DFT results

At the HSE06 level, CaCo2Si2N (I4/mmm) shows an elastic constant C33 of 291.7 GPa, an elastic constant C44 of 67.80 GPa, a Poisson's ratio (Hill average) of 0.346, a longitudinal speed of sound in a polycrystal of 6.960 km/s, a transverse speed of sound in a polycrystal of 3.378 km/s and an elastic Debye temperature of 476.0 K.
According to HSE06, TaMoVCrC2 (P4mm) has an elastic constant C33 of 547.4 GPa, an elastic constant C44 of 158.8 GPa, a Poisson's ratio (Hill average) of 0.240, a longitudinal speed of sound in a polycrystal of 7.386 km/s, a transverse speed of sound in a polycrystal of 4.321 km/s and an elastic Debye temperature of 636.5 K.
At the PBEsol level, sodium lead antimonide (NaPbSb) (P4/nmm) shows an elastic constant C33 of 34.27 GPa, an elastic constant C44 of 0.48 GPa and a Poisson's ratio (Hill average) of 0.448.
According to rVV10, ZrMoSe2Te2 (P3m1) has an elastic constant C33 of 47.90 GPa, an elastic constant C44 of 17.03 GPa and a Poisson's ratio (Hill average) of 0.245.
At the r²SCAN level, calcium magnesium silicide (CaMgSi) (P4/nmm) shows an elastic constant C33 of 93.31 GPa, an elastic constant C44 of 41.00 GPa, a Poisson's ratio (Hill average) of 0.193, a longitudinal speed of sound in a polycrystal of 6.942 km/s, a transverse speed of sound in a polycrystal of 4.281 km/s and an elastic Debye temperature of 492.3 K.
According to PBEsol, Ca2Cu2PAs (P-6m2) has an elastic constant C33 of 90.98 GPa, an elastic constant C44 of 42.40 GPa, a Poisson's ratio (Hill average) of 0.226, a longitudinal speed of sound in a polycrystal of 5.546 km/s, a transverse speed of sound in a polycrystal of 3.299 km/s and an elastic Debye temperature of 410.6 K.
At the PBEsol level, the La-Ag-Cu-Zn compound LaAgCuZn3 (P-6m2) shows an elastic constant C33 of 163.4 GPa, an elastic constant C44 of 42.14 GPa, a Drude plasma energy (mean over directions) of 4.921 eV, a Drude plasma energy (in the basal plane) of 4.746 eV, a Drude plasma energy (along c) of 5.253 eV and a resistivity times mean free path, ρλ (mean over directions) of 12.74 10⁻¹⁶ Ω m².
At the PBEsol level, zinc thallium tin antimonide (ZnTl2SnSb4) (I-42m) shows an elastic constant C33 of 58.36 GPa, an elastic constant C44 of 24.97 GPa, a Poisson's ratio (Hill average) of 0.302, a longitudinal speed of sound in a polycrystal of 3.158 km/s, a transverse speed of sound in a polycrystal of 1.681 km/s and an elastic Debye temperature of 173.0 K.